Calculated properties

Sb_6/1T-PtSe2 (monolayer) (most stable structure located, not reacted with the substrate) was studied in DFT (PBEsol) (remark: the same calculation in r2SCAN+rVV10 missed its lab check; a cluster changed between flat and heaped in this method; the flat form isn't level), where its binding energy per atom relative to free atoms (positive = bound) equals 2.73 eV, its energy required to break up into separate 4- and 2-atom clusters on the surface equals 1.46 eV and its energy required to break up into separate 3- and 3-atom clusters on the surface equals 2.19 eV.